MgY$_5$Se$_6$ in C2/m
functional: DFT-r2SCAN
N_4d(E$_F$) of Y in states/(eV·Y atom): 0.77
N_4p(E$_F$) of Se in states/(eV·Se atom): 0.059

LaMg3Ag2 in P6/mmm
functional: DFT-r2SCAN
volume: 23 Å^3/atom

RhLiK$_2$Cl$_6$ in P$\bar{3}$m1
functional: DFT-HSE06
calculated bandgap: 3.3 eV

Rh$_2$TeO$_6$ in P4$_2$/mnm
functional: DFT-r2SCAN
Rh 4d orbital occupancy per atom: 7.2
Rh 4d-band center vs. VBM (occupied states): -2.87 eV
Te 5s orbital occupancy per atom: 0.8
Te 5s-band center vs. VBM (occupied states): -11.53 eV
Te 5p orbital occupancy per atom: 1.3
Te 5p-band center vs. VBM (occupied states): -7.68 eV

KSbBr4 in C2/c
functional: r2SCAN+rVV10
effective mass of holes in a direction inclined at 2° to [10$\bar{1}$]: 1.7 m_e
m$_h$* along b: 3.8 m_e
effective mass of holes in a direction inclined at 10° to [101]: 7.1 m_e

Pb4ScTa3O13 in R3m
functional: DFT-r2SCAN
volume: 14 Å^3/atom

Pt2Al in Pnma
functional: DFT-r2SCAN
volume-normalised absorption cross-section of a small spherical particle in water over 400–700 nm: 16 μm²/μm³
volume-normalised absorption cross-section of a small spherical particle in water over 700–1350 nm: 4.2 μm²/μm³

Au$_3$Tm in Pmmn
functional: DFT-r2SCAN
resistivity × MFP, worst axis: 19.7 ×10⁻¹⁶ Ω m²

Cu3TaNbO8 in P1
functional: DFT-r2SCAN
C$_{24}$: 25.7 GPa
C$_{25}$: -20.3 GPa
C$_{26}$: 21.8 GPa
C$_{34}$: 11.0 GPa
C$_{35}$: -33.0 GPa
C$_{36}$: 9.3 GPa

BaLaAu2 in P4/mmm
functional: DFT-r2SCAN
N_5d(E$_F$) of Ba in states/(eV·Ba atom): 1.14
N_5d(E$_F$) of La in states/(eV·La atom): 1.15
N_4f(E$_F$) of La in states/(eV·La atom): 0.18
N_5d(E$_F$) of Au in states/(eV·Au atom): 0.088

WV$_2$I$_{12}$ in C2/m
functional: r2SCAN+U+rVV10
volume magnetization μ$_{0M}$: 0.088 T
spin polarization at the Fermi level: 96 %

Li$_2$N$_2$H$_{12}$B$_2$ in P2$_1$2$_1$2$_1$
functional: r2SCAN+rVV10
G-modulus: 9.6 GPa
elastic modulus: 24.0 GPa
negative ratio of transverse to axial strain: 0.25
ρ$_{calc}$: 0.88 g cm⁻³
K: 15.2 GPa
Ranganathan–Ostoja-Starzewski anisotropy index: 0.69